First-principles data

compound  space group  theory  result
Al3Au4Y2  Cmce  DFT-r2SCAN  density of states at the Fermi energy including spin-orbit interaction 0.34 per eV per atom
AlAu3Ag2  Cmmm  DFT-r2SCAN  density of states at the Fermi energy including spin-orbit interaction 0.28 per eV per atom
Pd8Bi2S  Immm  DFT-r2SCAN  density of states at the Fermi energy including spin-orbit interaction 0.49 per eV per atom
Hf4BiSbP2  P-6m2  DFT-r2SCAN  density of states at the Fermi energy including spin-orbit interaction 0.20 per eV per atom
Sn2Au2LaBa  P-3m1  DFT-r2SCAN  density of states at the Fermi energy including spin-orbit interaction 0.42 per eV per atom
PtPd6Ba2Sb  C2/m  DFT-r2SCAN  density of states at the Fermi energy including spin-orbit interaction 0.42 per eV per atom
Rh5CoW2  Amm2  DFT-r2SCAN  density of states at the Fermi energy including spin-orbit interaction 0.49 per eV per atom; spin-orbit-corrected cohesive energy E_coh 5.97 eV/atom
Au6CaSr2  P6/mmm  DFT-r2SCAN  density of states at the Fermi energy including spin-orbit interaction 0.33 per eV per atom
BaPd2Au3  P6/mmm  DFT-r2SCAN  density of states at the Fermi energy including spin-orbit interaction 0.27 per eV per atom
CoNi4Pt3  C2/m  DFT-r2SCAN  density of states at the Fermi energy including spin-orbit interaction 0.75 per eV per atom; spin-orbit-corrected cohesive energy E_coh 4.85 eV/atom
AuZn13  C2/m  DFT-r2SCAN  density of states at the Fermi energy including spin-orbit interaction 0.21 per eV per atom
Au4Pd3Hf2  C2/m  DFT-r2SCAN  density of states at the Fermi energy including spin-orbit interaction 0.29 per eV per atom